DFT results

- Sr atom inserted into amorphous Si2N2O, charge state 0, averaged over cells: r2SCAN+rVV10 on r2SCAN geometries (remark: not checked against measurements; a learned potential made the glass; the guest binds to a flaw of the glass in some cells; a lower path may be missing; the glass settles at the lowest site, which raises the barrier) migration barrier over 10 Å from the lowest-energy site 4.35 eV